{"formula": "Sr3Bi2", "sg": "R-3c", "xc": "GGA-PBEsol", "longitudinal speed of sound in a polycrystal [km/s]": 2.609, "transverse speed of sound in a polycrystal [km/s]": 1.242, "elastic Debye temperature [K]": 117.2}
{"formula": "GaP", "sg": "Pa-3", "case": "lattice fixed to that of GaAs", "xc": "PET-OMAD-S (machine-learned potential)", "longitudinal speed of sound in a polycrystal [km/s]": 5.078, "transverse speed of sound in a polycrystal [km/s]": 3.418, "elastic Debye temperature [K]": 403.4, "lab value": "unstrained GaP (F-43m): longitudinal speed of sound 6.32 km/s (298 K), transverse speed of sound 3.75 km/s, Debye temperature 444 K (from elastic constants)"}
{"formula": "ZrPd3", "sg": "Pm-3m", "xc": "PET-OMAD-S (machine-learned potential)", "longitudinal speed of sound in a polycrystal [km/s]": 5.163, "transverse speed of sound in a polycrystal [km/s]": 2.790, "elastic Debye temperature [K]": 370.9}
{"formula": "LaVMnP2", "sg": "I-4m2", "xc": "r²SCAN", "remark": "doubtful", "longitudinal speed of sound in a polycrystal [km/s]": 5.178, "transverse speed of sound in a polycrystal [km/s]": 2.882, "elastic Debye temperature [K]": 362.6}